## indium zinc oxide (amorphous, 1 In per 2 Zn), Zn atom (bonded to 4 O at 1.88 to 2.11 Å), pristine, quenched model 3
r2SCAN results
remark: such values missed their lab check; a learned potential made the glass
⁶⁷Zn NQCC (C_Q): -26.3 MHz
quadrupole asymmetry parameter η: 0.87

## amorphous Ga-Zn oxide (Ga:Zn = 1:1), Zn atom (bonded to 4 O; 2.42 Å from the defect) at an O vacancy holding one H (charge -1; as H on metal; the missing O was bonded to 2 Ga and 1 Zn; nearest metals Zn at 1.7 Å, Ga at 1.9 Å, Zn at 2.5 Å, Zn at 3.0 Å and Ga at 3.1 Å)
HSE06 on r2SCAN geometries results
remark: such values missed their lab check; a learned potential made the glass; metals trap two of the electrons; includes a lasting rearrangement of the glass
⁶⁷Zn NQCC (C_Q): -15.6 MHz

## amorphous phase of In-Ga-Zn-O with 2:1:3 cation stoichiometry, Zn atom (bonded to 4 O at 1.95 to 2.21 Å), pristine, quenched model 6
HSE06 on r2SCAN geometries results
remark: such values missed their lab check; a learned potential made the glass
⁶⁷Zn NQCC (C_Q): 29.4 MHz

## amorphous phase of In-Ga-Zn-O with 1:3:2 cation stoichiometry, Zn atom (bonded to 4 O; 2.53 Å from the defect) at an O vacancy with one H 2.6 Å away (charge -1; as H on metal; the missing O was bonded to 1 Ga and 3 Zn; the metals nearest to the vacant site are Ga at 1.5 Å, Zn at 1.7 Å, Zn at 1.8 Å, Zn at 3.0 Å and Ga at 3.3 Å)
r2SCAN results
remark: such values missed their lab check; a learned potential made the glass; metals trap two of the electrons, and in HSE06 such forms are almost never as stable as charge +1; the sign means little, as η is near 1
⁶⁷Zn NQCC (C_Q): 21.5 MHz
quadrupole asymmetry parameter η: 0.93